Calculated properties

Crystal & Case & Method & Isotropic ¹⁷O hyperfine coupling a [MHz] & Axial ¹⁷O hyperfine coupling b (A∥ = a + 2b) [MHz] & Quadrupole coupling eQVzz/h of ¹⁷O [MHz] & Field-gradient asymmetry η & Net spin on the atom (in its Voronoi cell) [electrons] & Net s spin on the atom (in its PAW sphere) [electrons] \\
\hline
monoclinic hafnia & Ca$_{Hf}$-Cu$_{i}$, charge +2, spin 1/2, about C1 symmetry, nucleus: O with 3 Hf at 2.12 to 2.16 Å and 1 O at 2.30 Å, 2.3 Å from the atom with the most spin & HSE & -59.3 & -69.5 & -7.04 & 0.23 & 0.429 & 0.010 \\